At the HSE06 level, the Ca-Ru-Co-Sn compound Ca$_{2}$RuCoSn$_{4}$ (No. 38) shows a calculated energy gap of 0.00 eV. At the r2SCAN level, the Nb-W-Cr compound NbW$_{4}$Cr$_{5}$ (No. 123) shows a second-order elastic constant C$_{33}$ of 507.0 GPa, a second-order elastic constant C$_{44}$ of 98.99 GPa, a Poisson's ratio ν$_{H}$ in the Hill approximation of 0.304, a polycrystalline P-wave velocity of 5.851 km/s, an aggregate shear-wave velocity V$_{S}$ of 3.103 km/s and a Θ$_{D}$ (elastic) of 430.0 K. At the MACE-MPA-0 (machine-learned potential) level, the Cr-Fe-Al compound Cr$_{3}$FeAl$_{4}$ (No. 123) (remark: not the ground state) shows a frequency of the lowest Γ-point optical mode (negative values denote imaginary frequencies) of 117.3 1/cm. According to SOGGA11, Ca2NdRuO6 (Fm-3m) (on the lattice of Ba2NdRuO6) (remark: doubtful) has a magnetic moment of 0.01 μ_B/atom. According to WC, the manganese bismuth oxide MnBi$_{2}$O$_{6}$ (No. 162) (remark: doubtful: it includes the strain energy of another functional's geometry) has an E$_{f}$ of -1.02 eV atom⁻¹. According to r2SCAN+D3(BJ)-ATM, AgSbS16F6 (C2/c) (at 1 GPa) (remark: doubtful) has a hole eff. mass (directional harmonic avg.) of 2.866 m0. At the PET-OMat-S (machine-learned potential) level, the W-Rh compound WRh$_{7}$ (No. 225) shows a bulk elastic modulus of 258 GPa. According to rev-vdW-DF2, the ruthenium oxide RuO$_{4}$ (No. 15) has a mean atomic volume of 15.3 Å^3/atom.